First-principles data

compound	case	theory	remark	segregation energy for the energetically preferred site, interstitial solute in bulk NiSi2 as reference (negative = stable segregation) [eV]
B interstitial located at the Sigma 5 (310)[001] symmetric tilt boundary in fluorite NiSi2	1 solute atom per 0.92 nm²	DFT-PBEsol	not checked against measurements	-3.23
interstitial N at the metastable form of the coincidence interface of Si-terminated NiSi2(111) with N-terminated TiN(111)	interfacial solute density of one atom per 0.88 nm², 7:12 surface cells in coincidence at 10.9°, TiN side strained by -2.8% and -2.8%	RPBE	not checked against measurements; an idealized interface, with no sites tried inside the TiN; the clean interface may be only metastable	-1.54